First-principles data

At the r2SCAN+rVV10 level, orthorhombic In4Se3 (space group Pnnm, orthorhombic) shows a magnetic moment per atom of 0.00 Bohr magnetons per atom.
According to r2SCAN, rhombohedral LuSc3Mo4C8 (space group R-3m, rhombohedral) has a density of 7.26 g/cc, an energy above the lowest-energy combination of other phases of 40 meV/atom, an atomization energy per atom of 6.64 eV atom⁻¹ and an electronic density of states at the Fermi level N(EF) of 0.44 per eV per atom.
At the r2SCAN level, rhombohedral LiCo3Ni4Si14 (3-1-21) (space group R3, rhombohedral) (ISPIN = 1) shows a surface energy γ of 1.25 J/m^2.
At the r2SCAN level, MnFeSi2 (space group P21) shows an atomic volume of 11.3 A^3/atom.